Simulation summary

When As2Se (P-3m1, #164) is calculated with r2SCAN+rVV10, the N(E_F) is 0.067 per eV per atom.
We ran r²SCAN on Rb4(O2)3 (P1, #1) and found that its N(E_F) is 0.63 per eV per atom.